DFT results

product complex of the vapor-phase ligand redistribution MoF5 + Al(CH3)3 → Mo(CH3)F4 + Al(CH3)2F, spin-1/2 state; PW6B95-D3(BJ)//ωB97X-D3(BJ) (ωB97X-V for some structures) (remark: not checked against measurements); 298 K enthalpy referenced to the isolated reactants: -237.4 kJ mol⁻¹
oxygen vacancy (V_O) close to the interface between amorphous Al2O3 and amorphous SiO2, 5.2 Å deep in the a-Al2O3 layer measured from interface 1, bonded to 4 Al; HSE06 hybrid DFT (remark: one site in one model; a nearby site is lower; a lower state of another sort isn't counted; includes a wider rearrangement of the stack; not converged with the cell's size; a lower structure may be missing; this method missed its lab check); effective correlation energy U_eff at charge state +1: -0.85 eV
the gas-phase dissociative ionization e⁻ + RuOF4 → RuOF3⁺ + F + 2 e⁻; PBE0-D3(BJ)//ωB97X-D3(BJ) (remark: not checked against measurements); reaction threshold energy from thermochemistry at 0 K: 13.68 eV
gas-phase reaction GaF3 → GaF2 + F; PBE0-D3(BJ); Ga-L bond length in the reactant (L = leaving ligand, bound through F): 1.715 angstrom; summed Wiberg-Mayer bond order to the departing ligand: 0.74; reciprocal of the compliance constant of the bond that breaks: 473 N/m; Σq_Bader over the atoms of the leaving ligand, reactant state: -0.69 e; vertical bond dissociation energy, electronic energy only: 492 kJ mol⁻¹
NH adsorbed on the Co/Si termination of CoSi2(110); rev-vdW-DF2; net atoms-in-molecules (AIM) charge of the adsorbate: -1.46 e; ΔΦ_ads at an area of 1.21 nm² per adsorbate: -0.25 eV; harmonic ν_max of the adsorbate: 3446 cm^-1
adsorbed cyclo[CH(SiCl3)CHCHCHCH] species on (011)-oriented, silicon-terminated RhSi (isostructural with MnP, axes chosen so that b < a < c); optB88-vdW//rev-vdW-DF2 (remark: the same calculation in rev-vdW-DF2 missed its lab check on binding energies); ΔG_ads (harmonic approximation, 200 °C, 10 Pa): -0.23 eV; ΔG_ads (harmonic approximation, 300 °C, 10 Pa): 0.08 eV; ΔG_ads (harmonic approximation, 400 °C, 10 Pa): 0.38 eV
Cl–H bond scission in adsorbed HCl to give adatoms on iodine-precovered Rh(111) (6.0 I atoms/nm²), A = 1.01 nm²; RPBE//rev-vdW-DF2 (remark: any barrier to entering the layer is left out); energy of the activated complex relative to the reactant in the gas phase: 0.45 eV
amorphous phase of In-Ga-Zn-O with 2:1:1 cation stoichiometry, In atom (bonded to 6 O at 2.07 to 2.33 Å), defect-free, melt-quenched sample 2; r2SCAN with semicore states (remark: such values missed their lab check, which had only other elements; a learned potential made the glass); QCC C_Q for In-115: 211 MHz
dissociative electron capture by gaseous RuOCl2 to give RuCl2 + O⁻; B2GP-PLYP-D3(BJ)//ωB97X-D3(BJ) (remark: not checked against measurements; a ground state's spin is unsure); reaction threshold energy from thermochemistry at 0 K: 3.33 eV
tetragonal (P42/nmc) HfO2 with Mg on 3.12% of the cation sites and compensating vacancies on 1.56% of the O sites, clamped to the polar phase's (001) plane at +1% biaxial strain, in its own lowest orientation, one quasi-random Hf31MgO63 cell; r2SCAN+rVV10 (remark: this method missed its lab check; the tetragonal cell is distorted, and is tetragonal only on average); tr(ε^S)/3 (static, relative): 28.1; ε⊥ at constant strain (4-fold axis in-plane): 30.8; smallest principal value of εr^S (static): 19.7; intermediate principal value of the clamped static dielectric tensor: 28.6; largest principal static εr at constant strain: 36.0
cubic MgO [Fm-3m], struck O lattice atom, 24.8 eV PKA bonded to 6 Mg, 184-atom supercell, 0 K, recoil along [-0.24 -0.73 1], 37° from the direction to a bonded neighbor, impact parameter 0.7 Å relative to the O atom 2.9 Å ahead, single trajectory; r2SCAN molecular dynamics (remark: an atom ends near the limit at which its site counts as vacant); residual Mg vacancy count: 0.00; residual O vacancy count: 1
S_Si defect 0.6 Å beneath the Ni-terminated (100) surface of δ-Ni2Si, indexed with b < a < c, S off-site after relaxation; RPBE on rescaled rev-vdW-DF2 geometries (remark: the same calculation in rev-vdW-DF2 missed its lab check on pure metals); segregation energy ΔE_seg referenced to a like site 3.5 Å beneath the surface (negative values favour this site): -2.16 eV
near-interface regular oxygen atom, a-Al2O3 on a-InGaZnO4, 5.1 Å into the amorphous Al2O3 from interface 1, total charge +1, reaction: O-H → H on another O, sought towards the channel's middle; HISS + transition-state theory with a kT/h prefactor (remark: one path at one site in one model; not checked against measurements); log10 kf (kf in s⁻¹, ZPE-corrected) at 125 °C: 5.8; log10 kf (kf in s⁻¹, ZPE-corrected) at 400 °C: 8.9; log10(k_rev/s⁻¹) with zero-point energy correction at 125 °C: 2.9; log10(k_rev/s⁻¹) with zero-point energy correction at 400 °C: 7.2
gas-phase dissociative ionization e⁻ + MePO3H2 → CH3PO2OH + H⁺ + 2 e⁻, parent molecule: methylphosphonic acid; PBE0-D3(BJ)//ωB97X-D3(BJ) (remark: not checked against measurements); reaction threshold energy from thermochemistry at 0 K: 18.23 eV
reaction C2H2* → 2 CH* on Ir(111) precovered with 7.8 CH per nm², A = 1.03 nm²; rev-vdW-DF2 (remark: not checked against measurements); reaction energy with each species adsorbed separately: -0.13 eV
AlH(CH3)2* → AlH(CH3)* + CH3* on CH3-precovered, Al-terminated θ-CuAl2(001) (6.8 CH3/nm²), A = 1.46 nm²; RPBE//rev-vdW-DF2 (remark: the saddle has no imaginary mode on a rigid slab; the surface itself rearranges; the layer rearranges into a higher form than its reference, and a lower one may exist); energy of the activated complex relative to the reactant in the gas phase: 1.20 eV; TS energy shift, covered minus clean surface, gas-referenced: 1.89 eV
amorphous In-Zn oxide (In:Zn = 1:3), O atom (neighbours Zn at 1.96 Å (which has 4 O), In at 2.18 Å (6 O), In at 2.26 Å (6 O), In at 2.38 Å (6 O); 3.27 Å from the defect) at an O vacancy (charge 0; the missing O was bonded to 1 In and 3 Zn; nearest metals Zn at 1.8 Å, Zn at 1.8 Å, Zn at 1.8 Å, In at 2.2 Å and Zn at 3.1 Å); LAK with a full core hole on r2SCAN geometries (remark: such values missed their lab check; a learned potential made the glass; includes a lasting rearrangement of the glass); change in oxygen K-edge X-ray absorption onset energy from that of the same atom without the defect: -0.54 eV; centre-of-gravity shift of the O K-edge absorption spectrum with respect to the same atom in the defect-free cell: 0.11 eV
cubic AgInLi2 [F-43m]; RPBE + Boltzmann transport with electron-phonon scattering (remark: the same calculation in r2SCAN missed its lab check); resistivity due to electron-phonon scattering at 295 K: 9.73 μΩ·cm; electron mean free path λ at 295 K, from the ρλ product and the phonon-limited resistivity: 10.6 nm
Pca2₁ Hf0.5Zr0.5O2 with 6.25% Si on the cation sites, (001) film, -2% biaxial strain, Hf15Zr15Si2O64 SQS cell, homogeneous polarization switching via Pbcm with O crossing the cation planes; HSE06 on r2SCAN+rVV10 geometries; theoretical band gap Eg (at the transition state): 5.58 eV
interstitial O in non-crystalline In-Zn oxide of metal ratio In:Zn = 5:1, at a site where it rests at charge 0 as a peroxide ion, with O bonded to In at 2.19 Å, In at 2.26 Å, In at 2.37 Å, and O bonded to In at 2.18 Å, Zn at 2.20 Å, In at 2.23 Å; r2SCAN meta-GGA (remark: a learned potential made the glass; not checked against measurements, and a related check on crystals missed; one site in one model); ε(0/2−) − Ev: 0.45 eV
fragmentation of adsorbed SiBr2CH3 into CH3 and SiBr2 adspecies on Si-terminated Mo3Si(110); r2SCAN+rVV10//rev-vdW-DF2 (remark: not checked against measurements); reaction energy with each species adsorbed separately: 0.37 eV
gas-phase oxidative addition CoCp(CO) + SiH4 → CoH(SiH3)Cp(CO); ωB97X-D3(BJ); q(Co) (Hirshfeld, reactant 1): 0.15 e; R_Si–H (reacting bond in reactant 2): 1.48 angstrom; Mayer bond order of the second reactant's reacting silicon–hydrogen bond: 0.96; charge on the silicon centre in the second reactant by Hirshfeld partitioning: 0.29 e
the gas-phase dissociative ionization e⁻ + InCl2(NH2) → InCl2⁺ + NH2 + 2 e⁻; PBE0-D3(BJ)//ωB97X-D3(BJ) (remark: not checked against measurements); reaction threshold energy from thermochemistry at 0 K: 10.92 eV
the aqueous cleavage of the W-O bond of WO2(OH)-OWO2OH (a cluster model of WO3) by HF, 3 further explicit waters, etchant at 1 mol/L, a path on which the metal first binds the new group; PBE0-D3(BJ)/SMD//B3LYP-D4 (remark: this method missed its lab check; the change with temperature is unreliable; the metal has fewer neighbors than in many solids, so may react far more easily than its film; the metal may hold too few waters; ωB97M-V's barriers on metals are below measured ones; forms with a further bridge, which can be much lower, were left out); log10(k_Eyring/s⁻¹) per bond at 80 °C with 1 mol/L etchant: 6.7
In-Zn-O in the amorphous phase (In:Zn at. ratio 1:5), O atom (bonded to 1 In and 3 Zn; 3.75 Å from the defect) at interstitial H (charge -1; as a hydroxyl; nearest metals Zn at 2.3 Å, Zn at 2.3 Å, Zn at 2.6 Å, Zn at 2.7 Å and Zn at 2.9 Å); LAK on r2SCAN geometries (remark: such values missed their lab check; a learned potential made the glass; it may ionize in a larger cell; metals trap two of the electrons, and in HSE06 such forms are almost never as stable as charge +1); ¹⁷O quadrupolar coupling constant C_Q: -1.87 MHz
InGaZnO4 in the amorphous phase, O atom (bonded to 1 In, 1 Ga and 1 Zn; 4.00 Å from the defect) at interstitial H (charge -1; as a hydroxyl; nearest metals Ga at 2.4 Å, Zn at 2.6 Å, In at 2.8 Å, Ga at 3.1 Å and Zn at 3.3 Å); LAK on r2SCAN geometries (remark: such values missed their lab check; a learned potential made the glass; metals trap two of the electrons, and in HSE06 such forms are almost never as stable as charge +1; includes a lasting rearrangement of the glass); ¹⁷O quadrupolar coupling constant C_Q: 4.22 MHz
a-SiC:H (42 at.% H, Si40C44H60), one Xe atom, at the migration bottleneck of one glass model, centred 1.04 Å from the nearest atom before gas insertion, tightest contact 2.36 Å from guest Xe to host H; r2SCAN+rVV10 (remark: not checked against measurements; the glass is a bond-switching model; the top is approximate, as no saddle converged); permeation barrier (highest point on the lowest-barrier path through the glass, relative to the free gas): 4.33 eV; migration energy Em (deepest site to the peak of the lowest-barrier path across the glass): 3.67 eV; ZPE correction to the activation energy of permeation: 0.02 eV
monoclinic (P21/c) HfO2 with Bi on 6.25% of the cation sites and compensating vacancies on 1.56% of the O sites, stress-free, one quasi-random Hf30Bi2O63 cell; DFT-LDA (remark: not checked against measurements); smallest of the three pseudocubic lattice parameters: 5.063 angstrom; intermediate axis length of the pseudocubic unit cell: 5.177 angstrom; longest pseudocubic lattice constant: 5.227 angstrom
one Cr atom on free-standing monolayer 1H-WSe2 with one W vacancy, where it lands from above; r2SCAN+rVV10 (remark: this method missed its lab check); height above the mid-plane of the sheet: 0.00 angstrom
gas-phase reaction Li(dmap) + H2O → Li(OH) + Hdmap, dmap: 1-dimethylamino-2-propoxo; transition-state theory on ωB97M-V//PBE0-D3(BJ) (remark: not checked against measurements; the saddle lies below the separated products; the reactants first form a complex; the barrier from the reactants' complex may be much higher); base-10 logarithm of the per-molecule reaction rate in s⁻¹ at 200 °C and p(co-reactant) = 100 Pa: 3.0; base-10 logarithm of the per-molecule reaction rate in s⁻¹ at 300 °C and p(co-reactant) = 100 Pa: 3.7; base-10 logarithm of the per-molecule reaction rate in s⁻¹ at 400 °C and p(co-reactant) = 100 Pa: 4.2
hydroxylated (-111) surface of monoclinic ZrO2, with 4.5 bridging OH groups per nm², reaction O-H* + MoCl5 → O-MoCl4* + HCl at a full inhibitor layer of butanethiol (bound by BuSH + OH* → C4H9S* + H2O; 3.0 per nm²), less one molecule per cell,, supercell area of 1.33 nm²; optB88-vdW//r2SCAN+rVV10 (remark: not checked against measurements; from a constrained structure, not a true saddle; the true top may be higher); transition-state energy relative to the separated reactants: -0.69 eV; Ea from the adsorbed state: 1.62 eV; inhibitor-induced shift in transition-state energy (inhibited minus uninhibited surface, each at its best site): 1.19 eV
gas-phase reaction SiH3(NiPr2) → SiH(NiPr2) + H2; transition-state theory on ωB97M-V//PBE0-D3(BJ) (remark: not checked against measurements); lg(k∞/s⁻¹) at T = 200 °C: -14.9; lg(k∞/s⁻¹) at T = 300 °C: -9.9; lg(k∞/s⁻¹) at T = 400 °C: -6.5